HSE06 hybrid DFT predicts that a neutral Ti-on-Fe antisite in TiFe3C (Pm-3m) (35-atom cell) has a near-Fermi-level density of states (DOS, window half-width ≈ 0.4 eV) of 0.192 states/eV per atom. r2SCAN meta-GGA gives SnGePbSi5 (Cm, No. 8) a formation enthalpy of 0.2 eV/atom. r²SCAN+rVV10 predicts that TiMoSeTe3 (C2/m) has a near-Fermi-level density of states (DOS, window half-width ≈ 0.4 eV) of 0.589 states/eV per atom. HSE06 hybrid DFT predicts that the (010) surface plane of Cu2BaP4 (Fddd, No. 70) (film 12.6 angstroms in thickness) (remark: doubtful: it includes the strain energy of another functional's geometry) has a surface energy of 0.7 J/m². PET-MAD-S 1.6 (machine-learned potential) predicts that Hg2CdS3 (Cmc21, No. 36) has a GH of 13.58 GPa, a Young's modulus (Voigt–Reuss–Hill average) of 37.69 GPa, a VRH Poisson's ratio of 0.388, a polycrystalline P-wave velocity of 3.373 km s⁻¹, a S-wave velocity of the polycrystalline material of 1.444 km s⁻¹ and a Debye temperature ΘD from the average sound velocity of 164.2 K. vdW-DF-cx predicts that Cd substituting for Pd in Au3PdZr2 (P4mm, No. 99) (1 of 4 replaced) (remark: doubtful: it includes the strain energy of another functional's geometry) has a substitutional energy of 1.6 eV. r2SCAN meta-GGA gives SnAl2Cu7Pd2 (Imm2, No. 44) (remark: doubtful: it includes the strain energy of another functional's geometry) a formation enthalpy of -0.2 eV/atom. DFT-LDA gives W substituting for Ta in Al4Ni2NbTa (Cm, No. 8) (1 of 4 replaced) a near-Fermi-level density of states (DOS, window half-width ≈ 0.4 eV) of 0.710 states/eV per atom. r2SCAN meta-GGA gives the (110) surface plane of Zn3RuHf4 (P4/mmm, No. 123) (film 6.9 angstroms in thickness) a surface energy of 2.0 J/m². r2SCAN meta-GGA predicts that a neutral Ca vacancy in CaPdAs2 (P21/m) (32-atom cell, from the pure elements) (remark: doubtful) has a formation enthalpy of 3.6 eV. r2SCAN meta-GGA predicts that a neutral Hf vacancy (site 3 of 5) in ZrHf5N4O6 (Cm, No. 8) (cell size N_atoms = 32) has a total spin moment per cell of 4 μ_B. PBEsol+DMFT predicts that neutral interstitial Mn in SnMn2S6 (C2/m, No. 12) (cell size N_atoms = 27) has a largest persistent d-electron local moment in the paramagnet of 4.553 μ_B and a largest instantaneous d-shell magnetic moment of 4.603 μ_B. MACE-MPA-0 (machine-learned potential) gives Bi2Sn3Au3Sb (P1, No. 1) a bulk modulus of 48 GPa. GGA-PBEsol predicts that the (010) surface plane of AlGa2P3 (Cc, No. 9) (film 5.8 angstroms in thickness) has a VBM depth below vacuum of 5.5 eV. DFT-LDA predicts that the (100) surface plane of double perovskite AuAgCs2Cl6 (I4/mmm, No. 139) (film 3.6 angstroms in thickness) has a conduction band minimum below the vacuum level of 5.1 eV. HSE06 hybrid DFT predicts that a neutral Ge vacancy in Ru2ScGe2 (I4/mmm, No. 139) (25-atom supercell, referenced to the pure elements) (remark: doubtful: it includes the strain energy of another functional's geometry) has a formation enthalpy of 3.1 eV.